Computed values

Ca3Pt2As4 [C2/m] by r2SCAN => elastic constant (C11) 105 GPa, elastic constant (C12) 51.7 GPa, elastic constant (C13) 63.1 GPa, elastic constant (C22) 193 GPa, elastic constant (C23) 55.0 GPa, elastic constant (C33) 119 GPa
AcScIrO6 [P312] by HSE06 => calculated band gap 2.15 eV